Relaxed structures from a DFT study of interstitial H near the interface of SiO2 on Si(001) (model 2)

They can include metastable forms and reference structures, such as a clean host or a free molecule. Learned potentials proposed many of the starting structures, and made any amorphous part.

A periodic cell (H13O168Si334, net moment 1 μB), relaxed in HSE06:
515
Lattice="12.1738 12.1738 0 -12.1738 12.1738 0 0.0833 -0.0539 29.9199" pbc="T T T"
H -0.081 8.157 0.073
H -0.077 20.335 0.074
Si -3.131 6.942 0.235
Si -3.128 19.119 0.231
Si -5.142 10.747 0.55
Si 7.031 10.744 0.558
Si 4.099 5.249 0.682
O -4.342 7.927 0.688
O 7.831 7.922 0.695
Si 4.103 17.422 0.686
Si -11.245 12.58 0.839
Si 0.924 12.581 0.846
O -3.577 17.742 0.948
O -3.588 5.573 0.961
Si -2.126 3.009 1.114
O 3.872 6.796 1.085
Si -1.035 7.747 1.115
Si -2.126 15.183 1.116
O 3.881 18.97 1.088
Si -1.033 19.924 1.114
Si 0.007 4.098 1.241
O -10.135 11.427 1.171
O 2.036 11.428 1.171
H -8.653 13.398 1.164
H 3.524 13.396 1.158
Si -7.267 13.927 1.245
Si 4.911 13.925 1.241
Si 0.008 16.272 1.241
Si -1.268 11.638 1.291
Si 10.908 11.64 1.286
O 2.977 9.097 1.904
O 2.979 21.272 1.907
Si -4.868 8.845 1.959
Si 7.306 8.843 1.963
Si -6.025 12.222 2.227
Si 6.147 12.221 2.229
Si 1.123 2.337 2.31
Si -3.447 4.588 2.259
Si 1.12 14.511 2.314
Si -3.446 16.766 2.255
Si 3.533 7.651 2.432
Si -7.44 15.931 2.38
Si 4.735 15.927 2.383
Si 3.536 19.825 2.433
Si -0.136 6.066 2.487
Si -1.189 9.647 2.488
Si -9.666 10.561 2.473
Si 2.507 10.56 2.471
Si -2.26 13.322 2.502
Si 9.914 13.322 2.499
Si -0.136 18.242 2.484
Si -1.189 21.824 2.486
Si -6.593 8.006 3.523
Si 5.579 8.004 3.522
Si -5.445 16.446 3.549
Si -3.153 9.188 3.636
Si 9.022 9.191 3.637
Si -7.823 11.496 3.624
Si 4.349 11.492 3.623
Si 6.73 16.441 3.553
Si 2.95 3.005 3.686
Si 1.784 6.675 3.715
Si -4.251 12.834 3.652
Si 7.923 12.834 3.651
Si 2.95 15.176 3.686
Si 1.784 18.85 3.713
Si -1.912 5.458 3.843
Si 0.629 10.217 3.841
Si -1.912 17.635 3.84
Si 0.628 22.394 3.841
Si -0.536 1.816 3.885
Si -0.536 13.988 3.89
Si -6.053 6.125 4.904
Si 6.119 6.126 4.905
Si -7.244 9.717 5.027
Si 4.928 9.713 5.028
Si -3.692 10.994 5.029
Si 8.481 10.995 5.03
Si -8.504 13.339 4.979
Si 3.669 13.334 4.978
Si 7.299 14.648 5.004
Si -4.877 14.652 5
Si 2.381 4.835 5.057
Si -2.548 7.351 5.057
Si 0.039 12.103 5.134
Si 2.38 17.008 5.053
Si -2.549 19.528 5.056
Si 0.035 24.282 5.133
Si -1.211 3.655 5.171
Si 1.212 8.424 5.179
Si -1.214 15.831 5.169
Si 1.21 20.601 5.177
Si 4.28 5.478 6.313
Si 4.279 17.65 6.307
Si -4.33 6.701 6.413
Si -0.684 7.884 6.44
Si -9.082 9.095 6.405
Si 3.094 9.089 6.409
Si -5.481 10.362 6.413
Si 6.692 10.357 6.412
Si -1.846 11.536 6.407
Si 10.324 11.543 6.408
Si -10.294 12.743 6.413
Si 1.885 12.733 6.418
Si -6.699 14.007 6.356
Si 5.475 13.997 6.354
Si -3.075 15.209 6.432
Si 9.103 15.206 6.435
Si -4.331 18.877 6.412
Si -0.686 20.063 6.438
Si 0.609 4.271 6.493
Si 0.607 16.444 6.489
Si 3.669 7.268 7.75
Si -6.092 12.189 7.739
Si 6.082 12.18 7.741
Si -7.306 15.834 7.722
Si 4.869 15.828 7.71
Si 3.666 19.443 7.738
Si 1.241 2.4 7.774
Si -3.683 4.871 7.769
Si -0.041 6.088 7.823
Si -4.908 8.53 7.77
Si 7.264 8.528 7.773
Si -1.246 9.725 7.783
Si -9.713 10.925 7.762
Si 2.471 10.914 7.772
Si -2.442 13.366 7.756
Si 9.731 13.368 7.769
Si 1.241 14.568 7.765
Si -3.689 17.047 7.769
Si -0.046 18.263 7.815
Si -1.253 21.905 7.78
Si -0.596 1.783 9.123
Si 3.053 3.044 9.122
Si 1.822 6.715 9.125
Si -6.728 7.917 9.122
Si 5.452 7.912 9.136
Si -3.077 9.117 9.122
Si 9.094 9.119 9.123
Si 0.612 10.329 9.113
Si -7.91 11.585 9.103
Si 4.278 11.561 9.117
Si -4.258 12.757 9.1
Si 7.909 12.751 9.106
Si -0.598 13.95 9.11
Si 3.056 15.206 9.107
Si -5.502 16.425 9.13
Si 6.673 16.415 9.117
Si 1.818 18.891 9.111
Si 0.602 22.515 9.104
Si -1.864 5.458 9.157
Si -1.868 17.634 9.152
Si 2.425 17.046 10.436
Si -1.234 3.604 10.47
Si 2.427 4.879 10.465
Si 6.08 6.099 10.485
Si -2.458 7.315 10.485
Si 1.216 8.535 10.507
Si -7.344 9.766 10.455
Si 4.858 9.75 10.492
Si -3.656 10.946 10.478
Si 8.516 10.945 10.487
Si 0.011 12.132 10.499
Si 12.187 12.137 10.509
Si -8.522 13.382 10.491
Si 3.653 13.367 10.478
Si -4.89 14.558 10.451
Si 7.275 14.554 10.454
Si -1.24 15.769 10.451
Si 6.078 18.267 10.456
Si -2.465 19.489 10.482
Si 1.199 20.714 10.486
Si 0.591 4.263 11.805
Si 4.255 5.483 11.831
Si -4.285 6.72 11.825
Si -0.641 7.94 11.849
Si -9.165 9.203 11.836
Si -5.522 10.388 11.784
Si 6.685 10.364 11.835
Si 5.469 13.947 11.847
Si -6.69 13.96 11.846
Si -3.064 15.128 11.799
Si 9.105 15.119 11.797
Si 0.59 16.423 11.769
Si 4.252 17.653 11.792
Si -4.275 18.901 11.848
Si -0.647 20.113 11.838
Si 3.033 9.18 11.87
Si -1.814 11.501 11.859
Si 10.354 11.504 11.861
Si 1.849 12.733 11.864
Si -10.33 12.752 11.88
Si -3.701 4.805 13.06
Si -0.078 6.084 13.147
Si -4.899 8.612 13.13
Si 1.236 14.614 13.114
Si 4.874 15.813 13.133
Si -3.679 16.991 13.075
Si -0.073 18.239 13.106
Si 3.634 19.516 13.088
Si 1.239 2.454 13.151
Si 3.658 7.335 13.163
Si 7.34 8.599 13.211
Si -6.152 12.123 13.243
Si -2.47 13.304 13.194
Si 9.711 13.307 13.204
Si -7.262 15.818 13.155
Si -1.213 9.719 13.313
Si 2.422 10.941 13.342
Si -9.754 10.95 13.341
Si 6.024 12.119 13.257
Si -1.202 21.897 13.305
Si 1.771 18.915 14.347
Si -1.948 5.422 14.444
Si 1.766 6.754 14.423
Si -6.723 7.971 14.436
Si -0.583 13.971 14.423
Si -1.911 17.586 14.447
Si -0.591 1.826 14.463
Si 3.098 3.031 14.485
Si 5.511 7.956 14.508
Si 3.066 15.206 14.471
Si -5.431 16.432 14.511
Si 6.704 16.41 14.479
Si -3.142 9.21 14.591
Si -4.313 12.688 14.573
Si 7.87 12.684 14.579
Si 9.13 9.166 14.685
Si -7.907 11.497 14.739
Si 4.261 11.493 14.748
Si 0.593 10.355 14.766
Si 0.582 22.533 14.75
Si 2.506 17.151 15.648
Si 2.581 4.979 15.659
Si -5.952 6.18 15.702
Si -2.995 7.138 15.672
Si -1.224 3.635 15.799
Si -4.771 14.606 15.827
Si 7.398 14.61 15.822
Si -1.212 15.761 15.765
Si -5.812 18.37 15.794
Si -2.774 19.283 15.837
Si 3.664 13.463 15.939
Si 1.142 20.528 15.941
Si -0.018 0.163 16.011
Si 1.255 8.414 16.035
Si -0.015 12.333 15.987
Si -8.508 13.449 15.959
Si -7.31 9.553 16.094
Si 4.897 9.572 16.122
Si -3.708 10.98 16.124
Si 8.503 10.989 16.141
O -4.455 6.667 16.301
O -4.301 18.825 16.409
Si 0.763 4.178 16.845
O -1.966 7.418 16.902
Si 0.596 16.655 16.932
Si 4.248 6.019 17.015
Si 4.171 18.209 16.971
Si -0.697 19.461 17.094
Si -2.064 12.422 17.197
Si 10.107 12.455 17.234
Si -6.594 14.142 17.176
Si 5.567 14.166 17.17
Si -2.821 14.738 17.162
Si 9.335 14.775 17.178
H 0.08 5.891 17.349
Si -0.409 7.342 17.342
Si 3.289 8.222 17.32
Si 1.797 13.108 17.326
Si 3.192 20.4 17.252
Si -10.338 12.962 17.369
Si -5.412 9.938 17.537
Si 6.779 9.973 17.536
O -0.068 18.027 17.564
O -6.81 15.502 18.044
O 5.334 15.532 18.018
H -9.961 11.72 18.1
H 2.171 11.984 18.22
O -6.138 13.005 18.235
O 6.007 13.037 18.243
Si 1.543 2.851 18.519
Si 1.485 15.198 18.498
O -0.847 20.258 18.491
O -3.086 3.358 18.635
O -3.031 15.471 18.638
Si 4.295 16.599 18.647
Si 4.3 4.372 18.67
O -0.544 7.702 18.915
O 3.024 8.478 18.928
O -1.771 10.011 18.898
O 2.986 20.68 18.861
O 2.95 3.532 18.999
Si -6.17 11.592 19.002
Si 6.043 11.623 19.007
O 2.925 15.801 18.99
O 9.943 10.176 19.168
Si -1.554 11.565 19.299
Si -4.785 8.416 19.38
Si 7.296 8.404 19.351
Si 10.505 11.673 19.397
O -3.323 20.047 19.442
O -5.791 7.129 19.509
O 6.282 7.124 19.484
O -3.214 7.949 19.52
Si -1.905 20.827 19.541
Si -1.722 8.571 19.614
O -7.663 11.386 19.602
O 4.57 11.369 19.633
O 0.531 2.909 19.781
O -0.031 11.797 19.838
O 0.555 15.132 19.819
O -0.102 23.9 19.854
O 4.922 17.149 20.03
O 4.892 4.928 20.065
O 7.096 11.712 20.236
Si -3.215 15.282 20.238
Si 8.912 15.385 20.241
O -5.154 11.646 20.262
Si 2.993 8.309 20.543
O -2.538 11.936 20.532
O -4.167 14.016 20.513
O 7.912 14.162 20.548
Si 2.963 20.496 20.47
Si 5.422 6.341 20.634
H -5.064 9.236 20.577
H 7.051 9.219 20.561
Si 5.445 18.556 20.619
O 9.664 12.252 20.655
O -9.844 12.219 20.801
O 2.39 12.188 20.836
O -1.825 2.897 20.897
O -1.792 14.955 20.915
O 4.142 19.475 20.939
O 1.486 20.039 20.946
O -3.898 4.503 20.986
O 4.128 7.244 21.019
O 1.511 7.918 21.047
Si -8.527 11.277 20.958
Si 3.714 11.261 20.993
Si -3.992 12.485 20.989
Si 8.138 12.641 21.034
O -3.875 16.564 20.98
O -1.145 20.835 20.953
O -1.13 8.773 21.098
Si -0.25 2.771 21.177
O -8.946 9.741 21.173
O 3.322 9.723 21.227
Si -11.418 12.132 21.179
Si 0.812 12.127 21.189
Si -0.215 14.923 21.209
Si 0.062 20.078 21.717
O 0.184 1.339 21.784
Si 0.083 7.957 21.811
O 0.27 13.51 21.814
O -0.451 18.556 21.826
O -5.841 5.992 21.925
O -0.452 6.437 21.864
O -5.796 18.122 21.888
O -7.635 11.705 22.225
O 0.126 3.896 22.252
O 0.649 10.98 22.288
O 4.608 11.705 22.253
O 0.105 16.04 22.308
Si -4.793 16.903 22.284
Si 7.365 16.967 22.308
O 0.643 23.177 22.299
H -4.108 12.349 22.441
H 7.947 12.484 22.477
O -5.576 15.552 22.73
O 6.605 15.602 22.754
Si -0.158 5.305 22.961
Si -0.166 17.471 22.972
O 0.155 20.816 23.164
O 0.19 8.661 23.274
O -3.906 5.222 23.588
Si 0.074 10.248 23.591
O -3.906 17.35 23.568
Si 0.064 22.385 23.561
O 1.162 5.773 23.74
O -7.189 13.728 23.75
O 5 13.751 23.746
O 1.151 17.96 23.742
O 10.722 10.728 23.807
O -1.444 10.765 23.814
Si -7.564 12.166 23.765
Si 4.64 12.187 23.787
O -1.347 5.29 24.036
O -1.358 17.484 24.043
Si -6.05 14.803 24.084
Si 6.131 14.829 24.095
O -9.007 11.91 24.444
O 3.19 11.937 24.452
Si -2.739 4.789 24.631
O -6.443 11.375 24.599
O 5.748 11.408 24.649
Si -2.745 16.959 24.631
O -2.61 3.178 24.755
O -3.952 10.631 24.796
O 8.225 10.617 24.801
O -4.827 14.035 24.831
O 7.347 14.048 24.838
O -2.604 15.351 24.775
O 0.981 10.587 24.889
O 0.982 22.671 24.866
O 3.24 5.21 25.031
O 5.608 6.354 24.955
O -5.834 8.869 24.972
O 6.325 8.879 24.973
Si -2.436 11.098 25.045
Si 9.741 11.089 25.04
O 3.233 17.396 25.035
O 5.603 18.528 24.967
O -6.683 15.916 25.055
O 5.486 15.922 25.078
Si 1.659 5.395 25.212
O -2.509 12.712 25.25
O 9.666 12.707 25.224
Si 1.651 17.58 25.213
Si -5.437 10.384 25.356
Si 6.743 10.385 25.374
Si 4.753 5.091 25.493
Si -9.781 10.98 25.504
Si 2.408 11.023 25.52
Si -3.334 14.089 25.464
Si 8.848 14.088 25.453
Si 4.742 17.27 25.507
O 0.984 3.973 25.638
O 0.971 16.159 25.637
Si -6.127 7.595 25.898
Si 6.035 7.597 25.891
O -8.865 9.71 25.906
O 3.299 9.732 25.91
O -2.979 5.459 26.089
O -2.998 17.646 26.078
O 1.285 6.612 26.217
O -1.852 10.188 26.242
O 1.277 18.796 26.218
O -1.846 22.366 26.245
O -9.268 14.615 26.599
O 2.909 14.648 26.567
O -4.806 7.23 26.748
Si 1.376 2.908 26.799
O 7.352 7.238 26.751
Si 1.376 15.092 26.792
O 0.448 1.558 26.853
O -7.323 7.906 26.937
O 4.829 7.901 26.919
O -10.033 11.758 26.892
O 2.172 11.795 26.916
O 0.451 13.74 26.853
O 6.677 10.534 27.003
O -5.515 10.551 26.983
O -3.418 14.388 27.046
O 8.784 14.384 27.036
O 4.751 5.143 27.108
O 4.74 17.324 27.122
H -8.554 14.825 27.206
H 3.615 14.8 27.2
Si -3.904 6.012 27.296
Si -8.443 8.994 27.301
Si 3.723 8.999 27.297
Si -3.911 18.198 27.294
O -0.152 8.503 27.509
O -0.15 20.682 27.519
Si 1.091 7.429 27.601
Si -1.034 9.879 27.587
Si 1.092 19.606 27.607
Si -1.039 22.052 27.595
Si -11.269 12.404 27.695
Si 0.909 12.414 27.699
O -4.868 16.979 27.786
O 7.301 16.972 27.779
O 2.422 8.296 27.942
O -0.145 11.205 27.864
O 2.428 20.465 27.945
O -0.161 23.382 27.884
O -6.746 15.084 28.104
O 5.418 15.08 28.101
O 1.141 3.697 28.172
O 1.151 15.873 28.172
Si -6.403 16.674 28.164
Si 5.766 16.67 28.165
O -7.749 10.04 28.336
O 4.43 10.032 28.337
O -6.688 12.459 28.29
O 5.492 12.453 28.291
Si -6.343 10.864 28.368
Si 5.835 10.857 28.377
O -3.041 6.577 28.549
O -2.878 12.331 28.532
O 9.289 12.328 28.532
O -3.042 18.766 28.542
Si -3.308 13.89 28.561
Si 8.872 13.89 28.554
O 0.912 6.283 28.748
O -2.155 9.796 28.777
O 0.914 18.457 28.752
O -2.166 21.965 28.779
Si -6.323 13.837 29.062
Si 5.853 13.835 29.057
O -10.899 12.909 29.191
O 1.259 12.918 29.199
Si 1.296 4.795 29.322
O -4.731 13.969 29.314
O 7.445 13.98 29.298
Si 1.3 16.969 29.324
O -2.32 2.653 29.427
O -2.324 14.83 29.429
Si -2.773 11.093 29.607
Si 9.396 11.091 29.609
O -6.705 17.297 29.612
O 5.474 17.288 29.618
O 2.859 4.733 29.79
O 2.861 16.909 29.798
